Calculated properties

Task: estimate the DFT-LDA result for Mg3SeTe2 in Imm2 (+3% uniaxial strain along [100]).
Answer: calculated Eg^dir 2.029 eV

Q: What does DFT (PBE) give for an atomically thin sheet of C (-1% uniaxial strain in its plane, at right angles to a shortest lattice vector)?
A: The lowest zone-center optical phonon frequency (negative if imaginary) is 865.3 1/cm.

Q: What does DFT (PBEsol) give for In3N8Sc4Y in Pm?
A: The cell volume per atom is 12 Å³/atom.

Q: What does PET-OMat-S (machine-learned potential) give for Al2BiO6Sc in I-42m (at 4 GPa)?
A: The cell volume per atom is 10 Å³/atom.

Task: estimate the PBE0@PBE result for Hf2LaO7Y in Imma (-0.5% biaxial strain in the (100) plane).
Answer: calculated Eg^dir 6.244 eV

Q: What does rev-vdW-DF2 give for CdS2Sn in P4mm?
A: The formation energy from the elements is -0.4 eV atom⁻¹.

Task: estimate the DFT (PBEsol) result for BaPtSn in P-6m2.
Answer: formation energy from the elements -0.7 eV atom⁻¹

Q: What does PET-OMAD-S (machine-learned potential) give for Ti8Al4CN3 in P2/m (+2% biaxial strain in the (001) plane)?
A: The energy relative to the unstrained structure is 9.425 meV per atom and the direction-averaged in-plane stress σip (positive for tension) is 5.669 GPa.

Task: estimate the DFT (PBE) result for PbTaTe3 in P63/mmc (at 3 GPa).
Answer: electronic DOS in a window of about ±0.2 eV centered on the Fermi energy 0.554 states/eV per atom

Q: What does DFT (PBEsol) give for As2GeOSi in Cc (-2.4% biaxial strain in the (100) plane)?
A: The length of lattice vector a is 10.60 angstrom, the lattice parameter b is 6.190 angstrom, the cell parameter along the c axis is 5.950 angstrom, the density is 4.536 g/cm³, the nearest-neighbor distance averaged over all atoms is 1.988 angstrom and the shortest center-to-vertex distance in the As coordination polyhedron is 2.374 angstrom.

Task: estimate the MACE-MPA-0 (machine-learned potential) result for La2NiP2Se in P-6m2 (remark: without LO-TO splitting).
Answer: top zone-centre optical mode 425 1/cm

Task: estimate the DFT (PBEsol) result for WRu4Ir in Amm2 (-1.2% uniaxial strain along [100]).
Answer: maximum distance from W to its first-shell neighbors 2.775 angstrom and mean lateral strain ε_lat 0.324 %

Task: estimate the SevenNet-l3i5 (machine-learned potential) result for Ba2O6TaTi in P4/mmm (-2% biaxial strain in the (001) plane).
Answer: energy relative to the unstrained structure 12.21 meV per atom and direction-averaged in-plane stress σip (positive for tension) -7.419 GPa

Task: estimate the GW (G₀W₀@PBE) result for AlGaIn2O6 in R3.
Answer: calculated Eg^dir 3.739 eV

Q: What does DFT-LDA give for H2NbS6Ta in R3?
A: The formation energy from the elements is -0.7 eV atom⁻¹.

Q: What does DFT (PBEsol) give for Fe6CoPd in Amm2?
A: The cell volume per atom is 12 Å³/atom.

Task: estimate the PW91 result for Al3In2PSb4 in R3m.
Answer: calculated E_gap 0.0 eV

Task: estimate the DFT (PBE) result for high quartz (O2Si) (at 2 GPa).
Answer: length of lattice vector a 5.101 angstrom, cell parameter along the c axis 5.594 angstrom, density 2.374 g/cm³, nearest-neighbor distance averaged over all atoms 1.627 angstrom, shortest center-to-vertex distance in the Si coordination polyhedron 1.627 angstrom and maximum distance from Si to its first-shell neighbors 1.627 angstrom
In the lab, O2Si (β-quartz, P6222) at ambient pressure shows a = 5.01, c = 5.446 Å and a density of 2.533 g/cm³.

Q: What does SCAN give for monoclinic HfO2 in P21/c?
A: The calculated E_gap is 4.5 eV.
As measured, it has a band gap of 6.0 eV (monoclinic, approximate).

Q: What does r2SCAN meta-GGA give for BaO6PbZr2 in Cm?
A: The calculated Eg^dir is 4.340 eV.

Q: What does r2SCAN meta-GGA give for Cd2STe in R3m?
A: The cell volume per atom is 30 Å³/atom.

Q: What does HSE06@PBE give for GaB3P4 in P-43m?
A: The calculated Eg^dir is 1.151 eV.

Q: What does GFN1-xTB (tight binding) give for GeSi3 in R3m?
A: The cell volume per atom is 23 Å³/atom.

Task: estimate the DFT (PBE) result for Al3Ga2N6Y in P3m1.
Answer: cell volume per atom 12 Å³/atom